First-principles data

rev-vdW-DF2 run on NiCp adsorbed on Al-terminated NiAl(100) finished: net Bader charge on the adsorbate = -1.40 e, work function change on adsorption (one adsorbate per 1.0 nm²) = -0.52 eV, highest harmonic wavenumber of the adsorbate = 3145 cm-1
rev-vdW-DF2 run on atomic F adsorbed on Al/Rh-terminated RhAl(110) precovered with 6.9 Al(CH3) per nm², in-plane cell area 1.01 nm² (remark: the surface itself rearranges; the layer rearranges into a higher form than its reference, and a lower one may exist) finished: net Bader charge on the adsorbate = -0.92 e, work function change on adsorption = 0.41 eV, highest harmonic wavenumber of the adsorbate = 511 cm-1
rev-vdW-DF2 run on SiH2I2 adsorbed on Ru/Si-terminated CsCl-type RuSi(110) precovered with 6.2 CO per nm², 0.97 nm² cell (remark: it may split as it lands) finished: net Bader charge on the adsorbate = 0.03 e, work function change on adsorption = -0.25 eV, highest harmonic wavenumber of the adsorbate = 1657 cm-1
rev-vdW-DF2 run on adsorbed CH3OH on Me-amd-precovered (3.1 nm⁻²) Ru(0001), 1.59 nm² cell, Me-amd: N,N'-dimethylacetamidinate finished: net Bader charge on the adsorbate = -0.02 e, work function change on adsorption = 0.22 eV, highest harmonic wavenumber of the adsorbate = 3666 cm-1
rev-vdW-DF2 run on Co(tmeda)Cl2 adsorbed on Co/Si-terminated CoSi(100) precovered with 20.5 Co per nm², 1.56 nm² cell, tmeda: tetramethylethylenediamine (remark: an adsorbed state may be short-lived; it may split as it lands) finished: net Bader charge on the adsorbate = -0.28 e, work function change on adsorption = -1.45 eV, highest harmonic wavenumber of the adsorbate = 3062 cm-1
r2SCAN+rVV10 run on iPrOH adsorbed on hydroxylated bixbyite In2O3(111), with 3.4 bridging OH per nm², coverage 0.56 per nm², intact finished: net Bader charge on the adsorbate = 0.00 e, vacuum level shift on adsorption = -0.20 eV
rev-vdW-DF2 run on NbCl5 adsorbed on Si-terminated NbSi2(10-12) with 13.7 × 10¹⁴ atoms/cm² of predeposited Si, in-plane cell area 1.53 nm² (remark: a ligand has nearly left the adsorbed molecule; the layer has a lower arrangement that the search missed) finished: net Bader charge on the adsorbate = -0.68 e, work function change on adsorption = 0.37 eV, highest harmonic wavenumber of the adsorbate = 401 cm-1
rev-vdW-DF2 run on Al(CH3)2_ad on the CoAl(110) facet terminated by both Al and Co and already bearing CO at a surface density of 6.6 nm⁻², in-plane cell area 0.91 nm² finished: net Bader charge on the adsorbate = 0.93 e, work function change on adsorption = -0.42 eV, highest harmonic wavenumber of the adsorbate = 3017 cm-1
rev-vdW-DF2 run on SiH2CH3 adsorbed on Ni/Si-terminated NiSi(111) precovered with 1.9 (Cp) per nm², 1.54 nm² cell finished: net Bader charge on the adsorbate = -0.01 e, work function change on adsorption = 0.16 eV, highest harmonic wavenumber of the adsorbate = 3017 cm-1
rev-vdW-DF2 run on AlHF on Al-terminated D0₂₃-ZrAl3(110) finished: net Bader charge on the adsorbate = -0.60 e, work function change on adsorption (one adsorbate per 1.47 nm²) = 0.23 eV, highest harmonic wavenumber of the adsorbate = 1837 cm-1
rev-vdW-DF2 run on Sc(Me-amd)3 adsorbed on Al/Sc-terminated Al3Sc(111) precovered with 6.9 CH3 per nm², 2.03 nm² cell, Me-amd: N,N'-dimethylacetamidinate finished: net Bader charge on the adsorbate = -0.02 e, work function change on adsorption = -0.46 eV, highest harmonic wavenumber of the adsorbate = 3056 cm-1
r2SCAN+rVV10 run on SiMe3Cl adsorbed on bare amorphous Al2O3, not dissociated, surface concentration 0.90E14 cm-2 (remark: one small patch, and a learned potential made the glass; at best metastable, as a reacted form is lower in r2SCAN+rVV10) finished: net Bader charge on the adsorbate = 0.01 e, vacuum level shift on adsorption = -1.15 eV